| Crystal | Space group | Case | Functional | Remark | Result |
|---|---|---|---|---|---|
| (101)-oriented α-cristobalite SiO2 with a single-silanol surface concentration of 4.9 × 10¹⁴ cm⁻² | - | C atom (in C8H13HfO; bonded to 3 C and Hf) of the adsorbed product of the step O-H* + Hf(MeCp)2Me(OMe) → O-Hf(MeCp)Me(OMe)* + MeCpH, surface coverage 0.61 nm⁻² | HSE06 ΔSCF on r²SCAN+rVV10 geometries | not checked against measurements; the product may have lower forms | core-level C 1s binding-energy shift (relative to C bonded to 3 C and Hf in gaseous Hf(MeCp)2Me(OMe)) 0.40 eV |
| 4H-SiC | P6_3mc | W at the Si position, at a cubic (k) Si lattice site, total spin moment 0 μB in the +2 charge state and 1 μB in the +1 charge state | HISS | - | generalized coordinate change ΔQ, charge states +2/+1 0.71 amu^½ Å; maximum displacement of any atom between the q = +2 and q = +1 geometries 0.05 angstrom |
| clean (110) surface of tungsten | - | reaction AlMe2(OiPr) → AlMe(OiPr)* + Me* (AlMe2(OiPr) = isopropoxodimethylaluminium) at a full inhibitor layer of acetic acid (bound by AcOH → C2H3O2* + ½ H2; 7.4 per nm²), less one molecule per cell,, simulation cell cross-section 1.48 nm² | optB88-vdW//r²SCAN+rVV10 | not checked against measurements; from a constrained structure, not a true saddle; the inhibitors move aside, over an unknown barrier | transition-state energy relative to the separated reactants 1.37 eV; ETS − EIS, with the adsorbed state as initial state (IS) 1.94 eV; TS energy on the inhibited surface relative to that on the uninhibited surface, each at its best site 3.91 eV |
| intermetallic CuAl2 | I4/mcm | Ti diffusion by exchange with a vacancy, substitutional on the Al site, paired with V_Al | r2SCAN | - | QTAIM charge of Ti in the ground-state configuration 1.20 e; μ(Ti) in the lowest-energy state 0.0 μ_B; ground-state relaxation volume -10.1 Å3; closest Ti-Al contact in the lowest-energy structure 2.80 angstrom; closest Ti-Cu contact in the lowest-energy structure 3.15 angstrom |